Task: estimate the rev-vdW-DF2 result for a bilayer of α-In2Se3-type Ga2Se3 (fourfold side down) on α-In2Se3-type Ga2Se3 (fourfold side up) in AcBbA CbBaC stacking (sites lettered from the bottom, anions in capitals) (remark: not checked against measurements; sensitive to the choice of valence shells).
Answer: energy relative to AcBbA BaAcB stacking -6.44 meV per unit cell and interlayer gap Δz between the interfacial atomic planes 3.166 Å

Q: What does r2SCAN+rVV10 give for the band of the bend of OH bonded to Si (mixed with the umbrella of CH3 bonded to Si; the highest in wavenumber of 3 such; one mode per cell) at the reacting site after the step O-H* + SiMe2(NMe2)2 → O-SiMe2(NMe2)* + HNMe2 on α-cristobalite SiO2(101) with 4.9 single silanols per nm² (1.6 nm² cell) (remark: not checked against measurements; the product may have lower forms)?
A: The absolute IR intensity A per cell (E-field perpendicular to the surface) is 53 km/mol.

Q: What does HSE06 hybrid DFT give for an adatom of Ge on free-standing monolayer 2H-MoS2 (remark: such sites, shapes and spins missed their lab check)?
A: The total magnetic moment (spin only) in charge state +2 is 0.0 Bohr magnetons, the shortest Ge–S bond length, charge state +2 is 2.43 Å, the Δz of Ge above the outermost atomic plane (q = +2) is 1.53 Å, the Ge Bader charge, charge state +2 is 1.07 e, the total magnetic moment (spin only) in charge state +1 is 1 Bohr magnetons and the shortest Ge–S bond length, charge state +1 is 2.45 Å.

Task: estimate the RPBE//r2SCAN+rVV10 result for the etch step (*Si)(*SiH)2SiH + HF(g) → (*SiH)2SiHF + *SiH (HF breaking the Si-Si back bond) on Si(110), with one H on each top Si atom (1.25 nm² cell) (remark: r2SCAN+rVV10 missed its lab check on barriers).
Answer: energy barrier from the adsorbed reactants to the transition state 1.98 eV, saddle-point energy relative to the separated-reactant asymptote 1.98 eV and reverse barrier 2.32 eV

Task: estimate the r2SCAN-D4//ωB97X-D3(BJ) result for gas-phase CHF₂CF₂CH₂F fragmentation yielding CHF₂CF₂ and CH₂F (parent molecule: 1,1,2,2,3-pentafluoropropane) (remark: not checked against measurements).
Answer: bond dissociation energy (BDE) at 0 K 3.66 eV

Q: What does DD-PBE0 give for an interstitial H2 molecule in amorphous In-Ga-Zn oxide (In:Ga:Zn = 3:2:1) (mean over sites beside voids) (remark: a learned potential made the glass; not checked against measurements)?
A: The lowest one-step dissociation barrier of H₂ to M–H and O–H (charge 0) is 0.56 eV and the lowest single-hop migration barrier of H₂ in charge state 0 is 1.06 eV.

Q: What does rev-vdW-DF2 give for an adlayer of NH on Si/Ti-terminated C54-TiSi2(131) (axes a < b < c) (1.11 nm² cell) (remark: not checked against measurements; the surface itself rearranges; at best metastable in rev-vdW-DF2; a forced packing, past saturation)?
A: The average formation energy per adsorbate at a coverage of 17.2 nm⁻², relative to gas-phase NH₃ and H₂ is -0.26 eV.

Q: What does HSE06 on r2SCAN geometries give for an In atom (bonded to 5 O at 2.08 to 2.18 Å) in In-Ga-Zn oxide (amorphous, 1:2:1 metal atomic ratio) (sample 3, generated by quenching, no defect introduced) (remark: such values missed their lab check, which had only other elements; a learned potential made the glass)?
A: The ¹¹⁵In NQCC (C_Q) is 303 MHz.

Q: What does r2SCAN ΔSCF on r2SCAN+rVV10 geometries give for a Si atom (bonded to H, 2 O and C) of gaseous diethoxy(methyl)silane (SiHMe(OEt)2) (isolated molecular species)?
A: The Si 2p3/2 binding energy (referenced to the vacuum level, calibrated to one measured line) is 106.97 eV, the ΔEB(Si 2p3/2) relative to Si bound to 4 H in SiH₄(g) is -0.13 eV, the Si 2p3/2 binding-energy shift excluding final-state relaxation, relative to Si coordinated to 4 H in gaseous SiH₄ is 0.16 eV and the final-state component ΔE_final of the Si 2p3/2 shift from Si bonded to 4 H in SiH₄ gas is -0.29 eV.

Task: estimate the rev-vdW-DF2 result for the elementary step SiCl₂N(C(CH₃)(NCH₃))(CH₃)* → SiCl₂* + Me-amd* on the silicon-terminated (111) surface of NiSi₂ (Me-amd: N,N'-dimethylacetamidinate) (remark: not checked against measurements).
Answer: ΔEr (each adsorbed species calculated separately) 0.14 eV

Q: What does HISS give for a carbon interstitial defect (Cᵢ) in monoclinic HfO₂ (M_tot = 1 μ_B at q = +3, M_tot = 0 μ_B at q = +2, metastable state at q = +3) (remark: one charge is never the lowest (negative U); such values missed their lab check)?
A: The Franck–Condon relaxation energy in charge state +3 after a vertical transition from charge state +2 is 1.47 eV, the HR factor, q = +3, starting at the q = +2 geometry is 40, the accepting-mode phonon energy ħΩ for charge state +3, along the +3/+2 configuration coordinate is 33 meV, the Franck–Condon relaxation energy in charge state +2 after a vertical transition from charge state +3 is 1.82 eV, the HR factor, q = +2, starting at the q = +3 geometry is 43 and the accepting-mode phonon energy ħΩ for charge state +2, along the +3/+2 configuration coordinate is 39 meV.

Q: What does r2SCAN+rVV10 with HSE06 band edges give for carbon substituting for arsenic (CAs) in α-As₂Te₃ in C2/m (4i site, CN = 3 (Te), d_avg = 2.67 Å, each μ equal to that of the pure element) (remark: a lower state may be missing; not checked against measurements)?
A: The defect formation energy E^f for a mid-gap Fermi level is 3.55 eV and the preferred defect charge q with the electron chemical potential at mid-gap is 1 e.

Task: estimate the RPBE result for a (404̄1) twin boundary in MoP with the WC structure (remark: not checked against measurements).
Answer: grain boundary formation energy 1.288 J/m^2

Task: estimate the HSE06 on r2SCAN geometries result for an O atom (bonded to 4 In; 2.99 Å from the defect) at interstitial H (charge +1; as a hydroxyl; nearest metals In at 2.5 Å, In at 2.6 Å, In at 2.7 Å, In at 2.9 Å and In at 3.0 Å) in amorphous ternary oxide containing indium and zinc in a mole ratio of 5 to 1 (remark: such values missed their lab check; a learned potential made the glass).
Answer: oxygen-17 quadrupolar coupling C_Q 2.38 MHz

Task: estimate the DD-PBE0 + transition-state theory with r2SCAN prefactors result for an O vacancy occupied by two H in amorphous In-Ga-Zn oxide with In:Ga:Zn = 2:3:1 (mean across sites) (remark: a learned potential made the glass; not checked against measurements; in r2SCAN it would probably ionise first at some sites; a larger cell would probably lower r2SCAN's barrier at some sites).
Answer: log10 rate constant (s⁻¹) for the lowest-barrier formation of H₂ from two metal-bound H, q = 0, T = 100 °C -5.6, log10 rate constant (s⁻¹) for the lowest-barrier formation of H₂ from two metal-bound H, q = 0, T = 250 °C -0.2 and log10 rate constant (s⁻¹) for the lowest-barrier formation of H₂ from two metal-bound H, q = 0, T = 400 °C 2.9

Task: estimate the harmonic transition-state theory on optB88-vdW//rev-vdW-DF2 result for the reaction SiCl2N(CH3)2* → N(CH3)2* + SiCl2* on Ni/Si-terminated NiSi(111) (remark: the same calculation in rev-vdW-DF2 missed its lab check on barriers).
Answer: log10 of the forward rate coefficient in s⁻¹ at 200 °C 6.4, log10 of the forward rate coefficient in s⁻¹ at 300 °C 7.7, log10 of the forward rate coefficient in s⁻¹ at 400 °C 8.6 and log10(k_rev/s⁻¹) at 300 °C, per site at unit coverages 5.8

Task: estimate the RPBE//rev-vdW-DF2 result for the (100) facet of AlCu in C2/m (outer planes as cut: Al/Al/Cu/Cu at depths of 0.0/0.3/1.2/1.3 Å, axes: 12.1 × 4.1 × 6.9 Å) (remark: not checked against measurements).
Answer: surface energy per unit area (at mid-range chemical potentials) 1.35 J/m^2

Q: What does DD-r2SCAN give for palladium substituting for silicon (PdSi) in 4H-SiC in P6₃mc (at a hexagonal (h) Si lattice site, total spin moment 2 μB in the 0 charge state and 3 μB in the -1 charge state)?
A: The ΔQ (0/-1) is 0.65 amu^½ Å and the maximum atomic displacement between charge states 0 and -1 is 0.08 Å.

Q: What does HSE06 on r2SCAN geometries give for interstitial Sr in amorphous Si₃N₄ (charge state 0, averaged over the lowest-energy site in each cell) (remark: not checked against measurements; a learned potential made the glass; the guest binds to a flaw of the glass in some cells)?
A: The incorporation energy relative to an isolated Sr atom is -3.20 eV.

Task: estimate the r2SCAN meta-GGA result for a Ga dangling bond (backed by three As) near the interface of Al2O3 on In0.5Ga0.5As(110) (1.1 Å into the In0.5Ga0.5As from interface 1, the upper (110) face of In0.5Ga0.5As against Al2O3, Fermi level at the VBM of In0.5Ga0.5As, against H2 molecules) (remark: one site in one model; not checked against measurements).
Answer: E_form(q = +1) with respect to the H-passivated site -0.08 eV and E_form(q = 0) with respect to the H-passivated site 0.65 eV

Q: What does r2SCAN+rVV10 give for SiMe3(OMe) adsorbed on bare RuAl(110) (coverage 1.00 × 10¹⁴ cm⁻², molecular state) (remark: this method missed its lab check; at best metastable, as a reacted form is lower in r2SCAN+rVV10)?
A: The adsorption energy, defined as E(adsorbate/surface) − E(surface) − E(free adsorbate) is -1.04 eV.

Task: estimate the ωB97M-V without VV10//ωB97X-D3(BJ) result for gaseous InH2(NEt2) (name: (diethylamido)dihydridoindium).
Answer: net dipole moment 0.55 D

Task: estimate the a collision-limit estimate on CCSD(T)//PBE0-D3(BJ) result for the gas-phase reaction [SrEt2]2 → 2 SrEt2 (remark: not checked against measurements).
Answer: log10 of an upper bound on the high-pressure rate constant in s⁻¹ at 200 °C -9.4, log10 of an upper bound on the high-pressure rate constant in s⁻¹ at 300 °C -4.5 and log10 of an upper bound on the high-pressure rate constant in s⁻¹ at 400 °C -1.1

Q: What does r2SCAN meta-GGA give for O trapped at a vacancy of Ti in TiAl in P4/mmm (O next to 2 Al and 3 Ti) (remark: run without spin, though r2SCAN would give the crystal moments)?
A: The minimum O-Al distance is 2.02 Å, the minimum O-Ti distance is 2.04 Å and the off-center displacement of O from the vacancy at the nearest ideal Ti site is 1.89 Å.

Task: estimate the r2SCAN+rVV10 result for the reaction Ge-O + HF → Ge-F + H-O of one molecule with one Ge-O bond in a-GeO₂ (in the product structure for one 1.76 Å bond of the attacked GeO4 unit, selected for low transition-state energy, the leaving O bridging 2 Ge at an angle of 110°) (remark: a learned potential made the glass; the attacked bond doesn't fully break).
Answer: Ge–O distance for the scissile bond (attacked to departing atom) 1.98 Å, separation between the Ge under attack and the incoming molecule's F 1.77 Å, separation of the migrating hydrogen from the molecule-derived fluorine 2.19 Å and separation between the departing oxygen and the hydrogen being transferred 0.98 Å

Task: estimate the harmonic transition-state theory on RPBE//rev-vdW-DF2 result for the reaction Ni(Me-amd)* → Ni(CH3NC(CH3)NCH2)* + H* on Ni(111) (Me-amd: N,N'-dimethylacetamidinate).
Answer: log10 of the forward rate coefficient in s⁻¹ at 200 °C 9.6, log10 of the forward rate coefficient in s⁻¹ at 300 °C 10.2, log10 of the forward rate coefficient in s⁻¹ at 400 °C 10.7 and log10(k_rev/s⁻¹) at 300 °C, per site at unit coverages 6.3

Task: estimate the rev-vdW-DF2//r2SCAN+rVV10 result for the reaction HfCl4 → HfCl3* + Cl* on clean Pt(111) surface (in-plane cell area 1.07 nm²) (remark: not checked against measurements; its electronic state is in doubt).
Answer: reaction energy from the separated reactants to the adsorbed products -1.45 eV

Task: estimate the r2SCAN meta-GGA result for C on N's site next to C on Si's site in β-Si3N4 in P63/m (charge 0, Cs symmetry).
Answer: d_avg(C–N) for the defect C nearest to N (3 N neighbors) 1.549 Å, C-C bond distance at the defect site 1.550 Å and total spin moment m_spin 1 Bohr magnetons

Task: estimate the r2SCAN+rVV10 result for polar orthorhombic HfO₂ (space group 29) with cation-site Sr at 6.25% and compensating O vacancies on 3.12% of the O sublattice ((111)-oriented film, ε = -2% (biaxial), one Hf₃₀Sr₂O₆₂ special quasirandom structure, monodomain, x1 along the long cell axis, x3 along P referenced to fluorite) (remark: not checked against measurements).
Answer: piezoelectric coefficient e33 -1.83 C/m2, piezoelectric coefficient e31 -0.83 C/m2, piezoelectric coefficient e32 -1.90 C/m2, piezoelectric coefficient e15 -0.16 C/m2 and piezoelectric coefficient e24 0.54 C/m2

Q: What does r2SCAN meta-GGA give for a Zn atom (bonded to 4 O; 3.89 Å from the defect) at an O vacancy holding one H (charge -1; as H on metal; the missing O was bonded to 2 In, 1 Ga and 1 Zn; nearest metals Ga at 1.8 Å, Zn at 1.9 Å, In at 2.3 Å, In at 3.5 Å and In at 3.6 Å) in a-InGaZnO₄ obtained at a quenching rate of 270 K ps⁻¹ (remark: such values missed their lab check; a learned potential made the glass; metals trap two of the electrons, and in HSE06 such forms are almost never as stable as charge +1; includes a lasting rearrangement of the glass)?
A: The ⁶⁷Zn quadrupolar coupling constant C_Q is 20.4 MHz and the EFG asymmetry parameter η is 0.31.

Q: What does RPBE give for complex of one Hf atom on an Si site and one Si vacancy in HfSi₂ in Cmcm (remark: the same calculation in r2SCAN missed its lab check on diffusion in compounds)?
A: The energy barrier for migration in the a direction, Em is 1.26 eV, the activation energy for diffusion along a (formation + migration), stoichiometric crystal at 300 °C is 4.88 eV, the Em (∥ a) from the lowest metastable minimum on the path is 1.11 eV, the Em along b is 2.03 eV, the activation energy for diffusion along b (formation + migration), stoichiometric crystal at 300 °C is 5.65 eV and the c-axis migration barrier is 1.12 eV.

Task: estimate the HSE06 (partly with r2SCAN force constants) + T-matrix and Boltzmann transport result for a substitutional tin atom (SnGe) in Ge-I (electrically neutral) (remark: the same calculation in r2SCAN missed its lab check).
Answer: 300 K lattice thermal conductivity at a defect density of 1E17 cm-3 66.5 W/(m K), lattice component of the thermal conductivity at 300 K with 1 × 10¹⁸ defects per cm³ 66.2 W/(m K), κL at 300 K with 1 × 10¹⁹ defects/cm³ 64.1 W/(m K), lattice thermal conductivity at 300 K for a defect concentration of 1 × 10²⁰ cm⁻³ 53.4 W/(m K) and κ_lat(300 K) at a defect concentration of 1×10²¹ cm⁻³ 32.4 W/(m K)